With RPBE on rescaled rev-vdW-DF2 geometries, we obtain for I_Si in Ti$_5$Si$_3$(0001) (top surface layer, Si/Ti-terminated) (I relaxes off the site) (remark: the same calculation in rev-vdW-DF2 missed its lab check on pure metals) an E$_f$(I_Si) vs. HI(g) − 0.5 H$_2$(g) and solid Si of -0.53 eV. Calculations on a Pt interstitial ($\mathrm{Pt_{i}}$) in ordered Mg$_{0.75}$Cd$_{0.25}$Te in P$\bar{4}$3m (an ordered alloy) with G0W0@r2SCAN + r2SCAN+rVV10 relaxation energies (remark: a lower state may be missing; spin-orbit coupling matters here, and is left out; less sure for a partly filled d or f shell; the host's gap may be too narrow; not converged with the cell's size; not checked against measurements) yield a (+/0) donor level above the valence band of 0.95 eV. With DD-PBE0 on HSE06 geometries, we obtain for a vacancy of O next to a vacancy of O in ZrSiO4 in I41/amd (charge -1, spin 1/2, about C2 symmetry, nucleus: Si with 3 O at 1.68 to 1.69 Å, 3.32 Å from the atom with the most spin, mean of 2 alike) (remark: this charge is never the stable one; the isotropic part lacks core polarization) a ²⁹Si isotropic hf coupling (A$_{xx}$ + A$_{yy}$ + A$_{zz}$)/3 of 44.0 MHz and an anisotropic HF interaction constant b for ²⁹Si (defined by A∥ = a + 2b) of 1.51 MHz. With HSE06 on r2SCAN geometries, we obtain for As-site N at the 90° Ga-core Shockley partial in AsGa in F$\bar{4}$3m (Burgers vector 1/6⟨112⟩, line along ⟨110⟩, glide plane (111), core structure: glide set, with the double-period reconstruction, one defect per 16.0 Å of line) (remark: the same calculation in r2SCAN missed its lab check in Si) an E$_b$ to the dislocation (q = 0, E$_b$ > 0 attractive) of 0.62 eV.